Calculated properties

| crystal | system | method | remark | transition-state energy (relative to the separated reactants) [eV] | activation barrier (from the adsorbed state) [eV] | reaction energy (from the separated reactants to the adsorbed products) [eV] | reaction energy (from the separated reactants to the separated products) [eV] |
|---|---|---|---|---|---|---|---|
| amorphous SiO2 with 4.1 OH per nm² | reaction O-[C5H15N2Si]* + MoCl5 → O-MoCl4* + [C5H15N2Si]Cl at a full inhibitor layer of tris(dimethylamino)(methyl)silane (bound by SiMe(NMe2)3 + H* → SiC5H15N2* + C2H7N; 1.4 per nm²), less one molecule per cell,, 1.45 nm² cell | r2SCAN+rVV10 | not checked against measurements; one patch of a glass that a learned potential made; the slab has a lower form | 1.72 | 3.05 | -0.20 | 0.42 |